At the AM05 level, WFeCo4Al2 (R-3m) shows a density of states within about 0.2 eV of the Fermi level of 0.957 states/eV per atom, a spin polarisation near the Fermi level of -28.70 % and a largest spin moment on one atom of 2.825 μB.

At the optB88-vdW level, trigonal NbTi₂S₃Te₃ (P3m1) (cell parameters taken from Hf₂NbS₃Te₃) shows a density of states within about 0.2 eV of the Fermi level of 0.659 states/eV per atom.

At the DFT (PBEsol) level, tetragonal Al₃Co₄Ti (P4/mmm) ((110) plane strained biaxially by -1.2%) shows a density of states within about 0.2 eV of the Fermi level of 0.614 states/eV per atom, an energy relative to the unstrained cell of 4.359 meV/atom and a mean in-plane stress, positive in tension of -4.704 GPa.

According to BEEF-vdW, rhombohedral Ga₅N₂PSb₂ (R3m) (at a pressure of 2.5 GPa) has a density of states within about 0.2 eV of the Fermi level of 0.162 states/eV per atom.

At the HISS level, monoclinic AlAu (P2₁/m) (+1.5% strain along [001], no Poisson relaxation) shows a density of states within about 0.2 eV of the Fermi level of 0.193 states/eV per atom.

At the r2SCAN meta-GGA level, orthorhombic CrTi₆Sb₂ (Amm2) (at a pressure of 6 GPa) (remark: doubtful: the average over energy may be far from the value at the Fermi level itself, and can even change the other way) shows a density of states within about 0.2 eV of the Fermi level of 0.985 states/eV per atom.

According to r2SCAN meta-GGA, trigonal Ti₂TaO₆ (P312) has a density of states within about 0.2 eV of the Fermi level of 0.435 states/eV per atom, a spin polarisation near the Fermi level of 92.63 % and a largest spin moment on one atom of 0.501 μB.

According to DFT (PBEsol), orthorhombic Pb₃ZrPd₂ (Fmm2) has a density of states within about 0.2 eV of the Fermi level of 0.597 states/eV per atom, a shear modulus (Hill average) of 22.28 GPa, a Young's modulus (Hill average) of 61.91 GPa, a Poisson's ratio (Hill average) of 0.390, a longitudinal speed of sound in a polycrystal of 3.233 km/s and a transverse speed of sound in a polycrystal of 1.375 km/s.

At the PBEsol+SOC level, MgZrAu (P4/nmm) shows a density of states within about 0.2 eV of the Fermi level of 0.370 states/eV per atom.

At the DFT (PBEsol) level, rhombohedral Mg₅Ti₂ (R3̄m) shows a density of states within about 0.2 eV of the Fermi level of 0.669 states/eV per atom.

According to r2SCAN meta-GGA, orthorhombic SnAg₂Cu₃ (Amm2) has a density of states within about 0.2 eV of the Fermi level of 0.289 states/eV per atom.

According to DFT (PBEsol), monoclinic CoZrTaSi₂ (C2/m) has a density of states within about 0.2 eV of the Fermi level of 0.482 states/eV per atom.